First-principles data

gaseous TiCpBr, name: bromo(cyclopentadienyl)titanium by r2SCAN-D4//ωB97X-D3(BJ) (remark: not checked against measurements) => IP_vert 6.82 eV, IE_ad 6.75 eV, vertical electron affinity 0.72 eV